According to rev-vdW-DF2, the surface step Rh(CH2CHCH2)* + O* → Rh* + CH2CHCH2O* on the Rh(111) surface (remark: the saddle is only one stage's, and another may be higher; DFT didn't follow the whole path) has a Rh-C bond length in the transition state (breaking bond) of 2.17 Å, a C-O bond length in the transition state (forming bond) of 1.97 Å, a TS imaginary mode frequency with a frozen slab (absolute value) of 393 cm-1, a Bader charge on the adsorbate in the transition state (net) of -0.59 e and a ZPE(TS) − ZPE(reactant state) of -0.07 eV.